Crystal  Symmetry  System  Theory  Remark  Result
reaction 3 Mo(C6H6)2(g) + 2 SiH3Cl(g) → Mo3Si(s) + 6 C6H6(g) + SiCl2(g) + 3 H2(g)  -  -  ωB97M-V with measured sublimation enthalpies and rev-vdW-DF2's formation energy of the solid  this method missed its lab check  reaction enthalpy at 298 K -6.51 eV
La substituting for Hf paired with an O vacancy at the 180° domain wall on (100) in polar orthorhombic (Pca2₁) Hf0.5Zr0.5O2  -  charge state +1, 3-fold O site, defect positions (0, 0, 0) and (0.25, -0.25, 0.25) in the cell of the nonpolar parent phase, alternating cation layers along c, tetragonal pattern and polar-layer registry preserved, 1 defect/51 Å² of wall, O atoms stay in their cation tetrahedra as the wall advances  HSE06 on r²SCAN+rVV10 geometries  not checked against measurements; depends on the cell's width  barrier to domain-wall motion in the defect-free reference, same wall area 0.297 eV
monoclinic HfO2  P21/c  ruthenium incorporated on the hafnium sublattice, -1 charge state, S = 1/2, symmetry close to C1  r²SCAN on HSE06 geometries  -  total net spin on hafnium atoms 0.01 electrons; total net spin on oxygen atoms 0.14 electrons; total net spin on ruthenium atoms 0.84 electrons
Al3Sc(111)/O-terminated α-quartz SiO2(0001) coincidence interface with S substituted on Al sites  -  substituting for Al 1.3 Å from the interface plane, one solute atom per 0.87 nm², matched at 3:4 surface cells, rotated by 30°, SiO2 strained by 1.7% and 1.7%  DFT-r2SCAN  not checked against measurements; an idealized interface, with no sites tried inside the SiO2; the partner has distorted; a lower structure may exist; the solute relaxes over 1 Å off that site  energy of the segregated solute minus that of the solute on a substitutional site in bulk Al3Sc -2.17 eV